First-principles data

* C9H16N2O4S [P21]: r2SCAN+rVV10 b-axis electron effective mass 3.8 m_e, electron effective mass along [100] 11 m_e
* NiCl3 [P312]: r2SCAN+U+rVV10 formation energy from the elements -0.64 eV/atom
* La5Sn [Cmmm]: r2SCAN meta-GGA formation energy from the elements -0.33 eV/atom
* SrPd2In2 [P4/nmm]: r2SCAN meta-GGA reflectivity (450 nm) 49 %, reflectivity (550 nm) 71 %, reflectivity (633 nm) 73 %, reflectivity (650 nm) 74 %
* LaPdAl3 [Pnma]: r2SCAN meta-GGA Re εr at 633 nm wavelength 0.03, imaginary dielectric function ε2(633 nm) 21
* Sc5Co2Sn [I4/mcm]: r2SCAN meta-GGA per-atom electron population of the occupied Sc(3d) states 1.8, occupied Sc 3d band centre relative to EF -1.62 eV, per-atom electron population of the occupied Co(3d) states 7.9, occupied Co 3d band centre relative to EF -2.03 eV, per-atom electron population of the occupied Sn(5s) states 1.4, occupied Sn 5s band centre relative to EF -7.85 eV
* Ca2VN3 [C2/c]: HSE06 hybrid DFT computed minimum direct band gap 2.83 eV, bandgap calculated with spin–orbit coupling (SOC) 2.74 eV
* NaCaLaF6 [P3]: r2SCAN shifted to the HSE06 gap static index of refraction (electronic only) 1.50, ion-clamped dielectric constant 2.24, index of refraction n for 589 nm light 1.50, static electronic birefringence 0.006, birefringence (λ = 589 nm) 0.006, constringence 100
* CaYSc [C2/m]: r2SCAN meta-GGA mean Bader atomic volume of calcium 21.0 Å³, mean Bader atomic volume of yttrium 38.2 Å³, mean Bader atomic volume of scandium 36.0 Å³
* AuNb2Se6 [C2/m]: r2SCAN+rVV10 average partial charge on gold by Bader partitioning 0.01 e, average partial charge on niobium by Bader partitioning 1.67 e, average partial charge on selenium by Bader partitioning -0.56 e
* TiPdCu [I4mm]: r2SCAN meta-GGA reflectivity (450 nm) 49 %, reflectivity (550 nm) 44 %, reflectivity (633 nm) 46 %, reflectivity (650 nm) 46 %
* SrCuMnSe3 [Cmcm]: r2SCAN meta-GGA atomic volume 21.9 Å^3/atom
* SrHg [Pm-3m]: r2SCAN meta-GGA compression modulus 33 GPa
* Cr2WF8 [P-1]: r2SCAN+U shifted to the HSE06 gap 589 nm refractive index along an indicatrix axis inclined at 22° to a 1.60, 589 nm refractive index for polarization 21° off the c-axis 1.69, 589 nm refractive index along an indicatrix axis inclined at 32° to b 1.77
* Fr5BrF4 [C2/m]: r2SCAN+rVV10 electron effective mass m* 0.34 m_e
* BaIrIn3 [I4mm]: r2SCAN meta-GGA 5d-projected local density of states at the Fermi level per eV per barium atom 0.62, 5d-projected local density of states at the Fermi level per eV per iridium atom 0.73, 5s-projected local density of states at the Fermi level per eV per indium atom 0.056, 5p-projected local density of states at the Fermi level per eV per indium atom 0.48
* Sr2AgSn3 [Cm]: r2SCAN meta-GGA per-atom electron population of the occupied Ag(4d) states 9.8, occupied Ag 4d band centre relative to EF -5.11 eV, per-atom electron population of the occupied Sn(5s) states 1.6, occupied Sn 5s band centre relative to EF -7.46 eV, per-atom electron population of the occupied Sn(5p) states 3.2, occupied Sn 5p band centre relative to EF -2.60 eV
* RbBeAsO4 [Pna21]: r2SCAN meta-GGA ΔE(VB1–VB2) 0.07 eV
* TlBeGaCl4 [P21/m]: r2SCAN+rVV10 electron effective mass mn* (density of states) 0.98 m_e, conduction band effective density of states Nc at 300 K 2.4e+19 cm^-3, energy difference between the first and second conduction bands 0.15 eV, effective mass (holes) 1.3 m_e, hole density-of-states effective mass 2.0 m_e, hole effective density of states (Nv) at 300 K 7.1e+19 cm^-3
* AmTiSiO5 [Cc]: r2SCAN+U Vzz at the Ti nucleus -5.65 ×10²¹ V/m², asymmetry parameter of the electric field gradient at Ti 0.37, magnitude of the Ti quadrupole coupling constant 33.8 MHz, highest-frequency Ti NQR line 7.13 MHz, Vzz at the Si nucleus 0.94 ×10²¹ V/m², asymmetry parameter of the electric field gradient at Si 0.85
* TiCu4Sn [F-43m]: r2SCAN meta-GGA 400–700 nm absorption cross section per volume of a sphere in water in the small-particle limit 12 μm²/μm³, 700–1350 nm absorption cross section per volume of a sphere in water in the small-particle limit 2.0 μm²/μm³
* Fr2Li3GaO4 [Ibam]: r2SCAN meta-GGA dNN(Ga–O) 1.88 Å, dNN(Li–O) 2.00 Å, dNN(Fr–O) 3.29 Å
* Ag3SeF8 [C222]: r2SCAN meta-GGA 4d-projected local density of states at the Fermi level per eV per silver atom 1.30, 4p-projected local density of states at the Fermi level per eV per selenium atom 0.006, 2p-projected local density of states at the Fermi level per eV per fluorine atom 0.23
* Nb6Mo5Pd [Immm]: r2SCAN meta-GGA Re εr at 633 nm wavelength -13, imaginary dielectric function ε2(633 nm) 34
* Ca2LaY [P4mm]: r2SCAN meta-GGA formation energy from the elements 0.05 eV/atom
* Ti2Ga2Al [P4/m]: r2SCAN meta-GGA formation energy from the elements -0.49 eV/atom
* Mg4Te3Se [R3m]: r2SCAN+rVV10 electron effective mass mn* (density of states) 0.23 m_e, conduction band effective density of states Nc at 300 K 2.9e+18 cm^-3, energy difference between the first and second conduction bands 1.24 eV, effective mass (holes) 1.3 m_e, hole density-of-states effective mass 2.7 m_e, hole effective density of states (Nv) at 300 K 1.1e+20 cm^-3
* LaCu3Zn2 [Cmmm]: r2SCAN meta-GGA N(EF) 0.52 per eV per atom
* Chevrel phase NpMo6Se8: r2SCAN meta-GGA mean Bader atomic volume of neptunium 22.4 Å³, mean Bader atomic volume of molybdenum 14.2 Å³, mean Bader atomic volume of selenium 25.7 Å³
* Sc(IO3)3 [R-3]: r2SCAN+rVV10 shifted to the HSE06 gap photon energy at which the direct absorption coefficient reaches 1 μm⁻¹ 5.30 eV, computed absorption onset energy minus bandgap 0.02 eV, photon energy at which the direct absorption coefficient reaches 10 μm⁻¹ 5.44 eV, optical absorption coefficient for vertical transitions at a wavelength of 589 nm 0.00 per μm, ideal solar cell efficiency η (thickness L = 0.5 μm, direct absorption) 0.0 %
* MgMnAl9 [P63/mmc]: r2SCAN meta-GGA slope of ln(magnetic moment) vs. ln(volume) 2.76, bulk modulus 72.7 GPa
* LaCrS3 [Pnma]: r2SCAN meta-GGA K/μ 1.74, longitudinal sound velocity vL 5.74 km s⁻¹, transverse sound velocity 3.27 km s⁻¹, average sound velocity 3.64 km s⁻¹, characteristic Debye temperature Θ 400 K, κL,min 0.93 W/mK